First-principles data

## Pt at an Mo site in a-MoN, averaged over sites
PBEsol on r2SCAN geometries results
remark: not checked against measurements; a learned potential made the glass; only 1 site gave a value; sites were chosen for an easy hop of the host's atom
binding energy to a neighbouring Mo vacancy (positive if they attract): 1.02 eV
activation energy of the vacancy hop relative to Mo's own (barrier difference less binding): -1.56 eV

## Na at an Mo site in a-MoN, averaged over sites
PBEsol on r2SCAN geometries results
remark: not checked against measurements; a learned potential made the glass; only 2 sites gave a value; sites were chosen for an easy hop of the host's atom
binding energy to a neighbouring Mo vacancy (positive if they attract): 0.85 eV

## K at an Mo site in a-MoN, averaged over sites
PBEsol on r2SCAN geometries results
remark: not checked against measurements; a learned potential made the glass; only 1 site gave a value; sites were chosen for an easy hop of the host's atom
binding energy to a neighbouring Mo vacancy (positive if they attract): 1.77 eV

## Y on Mo's site in amorphous Mo2C, mean over sites
RPBE on r2SCAN geometries results
remark: not checked against measurements; a learned potential made the glass; only 1 site gave a value; sites were chosen for an easy hop of the host's atom
binding energy to a neighbouring Mo vacancy (positive if they attract): 0.88 eV
barrier to hop into a neighbouring Mo vacancy: 0.53 eV
activation energy of the vacancy hop relative to Mo's own (barrier difference less binding): -0.96 eV